{"compound": "4H-SiC", "system": "lithium atom occupying a silicon lattice site, 4H, Si(k) site, neutral charge state, 3 unpaired electrons, direction-averaged", "method": "HSE06 (partly with r²SCAN force constants) + T-matrix and Boltzmann transport", "remark": "the same calculation in r2SCAN missed its lab check; leaves out scattering by the defect's spin or reorientation; the change in the bonds probably reaches beyond the atoms calculated; rough, as it's largely extrapolated to long waves; from a small supercell, whose images affect the defect strongly", "lattice part of the thermal conductivity at room temperature with 1 × 10²¹ defects per cm³ [W/(m K)]": 68.8}
{"compound": "gaseous SeF2", "system": "name: selenium difluoride", "method": "CCSD(T)//ωB97X-D3(BJ)", "adiabatic electron affinity E_ea [eV]": 2.03}
{"compound": "amorphous In2O3", "system": "In atom (bonded to 5 O at 2.02 to 2.16 Å), defect-free, quenched sample 3", "method": "LAK on r²SCAN geometries", "remark": "such values missed their lab check, which had only other elements; a learned potential made the glass", "¹¹⁵In C_Q [MHz]": -88}
{"compound": "wurtzite ZnO", "space_group": "P63mc", "system": "vacancy of O next to interstitial H, net spin 0 μB at charge +3 and 1 μB at charge +2, in a metastable form at charge +3", "method": "hybrid DFT (HSE06)", "remark": "one charge is never the lowest (negative U); the pair isn't bound at some charges; one vibration describes it poorly; from an extrapolated curve; such values missed their lab check", "mean number of phonons emitted (Huang–Rhys factor) on relaxing in charge state +2 from the charge +3 geometry": 63}